Calculated properties

1. W at the (11-21)[1-100] symmetric tilt grain boundary in hcp Ru, substituting for Ru, 4.77 solute atoms per nm²: PBEsol + Landauer transport (remark: the same calculation in r2SCAN missed its lab check on pure metals' clean boundaries; may not be converged) ΔRA relative to the clean boundary 0.112 fΩ m², specific resistance 0.509 fΩ m², mean reflection coefficient for electrons 44.3 %, Landauer conductance per unit area 0.8705 ×10¹⁵ S/m²
2. Ni-decorated Σ5 (310)[001] symmetric tilt GB in face-centred cubic Cu, substituted for Cu, areal solute concentration 1.24 atoms/nm²: r2SCAN + Landauer transport (remark: this method missed its lab check on pure metals' clean boundaries; the solute hardly binds there; the solute's site lies off the boundary plane) ΔRA relative to the clean boundary 0.017 fΩ m², specific resistance 0.170 fΩ m², mean reflection coefficient for electrons 16.3 %, Landauer conductance per unit area 0.9576 ×10¹⁵ S/m²
3. bcc Mo Σ3 (111)[1-10] symmetric tilt GB with N at the boundary, interstitial impurity, 5.82 impurity atoms per nm²: r2SCAN + Landauer transport (remark: this method missed its lab check on pure metals' clean boundaries) ΔRA relative to the clean boundary 0.343 fΩ m², specific resistance 1.13 fΩ m², mean reflection coefficient for electrons 57.7 %, Landauer conductance per unit area 0.5121 ×10¹⁵ S/m²
4. asymmetric Σ75 (3 -4 0)/(2 -11 10) coincidence site lattice boundary of 52.2° misorientation in CsCl-type NiAl with Ni substituted for Al, lowest-energy candidate structure, antisites per unit area: 3.25 nm⁻²: PBEsol + Landauer transport (remark: the same calculation in r2SCAN missed its lab check on pure metals' clean boundaries; includes any change in the boundary's own structure; may depend on the cell's size; may not be converged) ΔRA relative to the clean boundary 0.028 fΩ m²